According to HSE06 hybrid DFT, magnesium selenide (MgSe) (space group #225) has a calculated direct band gap of 3.31 eV and a calculated band gap with SOC of 3.20 eV. When MgSe (zinc blende, F-43m) is measured, the band gap is 4.05 eV (300 K).

At the r²SCAN+rVV10 level, SiS₃ (space group #1) (without spin polarization) shows a calculated direct band gap of 3.02 eV.

According to HSE06 hybrid DFT, CoMnTe₂ (space group #115) has a calculated direct band gap of 0.84 eV.

According to HSEsol, CsLi3TiS4 (space group P21/m) has a calculated direct band gap of 3.47 eV, a calculated band gap with SOC of 3.43 eV, a crystal density of 2.51 g cm⁻³ and an E_compound − E_competing phases of 26 meV atom⁻¹.

According to HSE06+D3, Tl₆Se₂S (space group #147) has a calculated direct band gap of 1.18 eV, a calculated band gap with SOC of 0.78 eV, a crystal density of 9.09 g cm⁻³ and an E_compound − E_competing phases of -3 meV atom⁻¹.

At the HSE06 hybrid DFT level, TiMoCo₂Si₂ (space group #122) shows a calculated direct band gap of 1.23 eV.

At the HSE06 hybrid DFT level, As2Se3 (space group Pbcn) shows a calculated direct band gap of 2.35 eV. Experimentally, As2Se3 (phase not stated) has a smallest direct gap of 2.0 eV (single crystal, 300 K, optical absorption).

According to r²SCAN+U, FeOF (space group Pnma) has a calculated direct band gap of 2.93 eV.

At the r2SCAN meta-GGA level, Rb2SrBeH6 (space group Pmc21) shows a calculated direct band gap of 2.09 eV.

At the r²SCAN+rVV10 level, ZrSnSiO₆ (space group #33) shows a calculated direct band gap of 3.93 eV.

According to r²SCAN+U+rVV10, dirubidium manganese tetrachloride (Rb₂MnCl₄) (space group #139) has a calculated direct band gap of 4.72 eV.

According to HSE06 hybrid DFT, Na2TeO3 (space group P21/c) has a calculated direct band gap of 4.60 eV, a crystal density of 4.19 g cm⁻³ and an E_compound − E_competing phases of -61 meV atom⁻¹.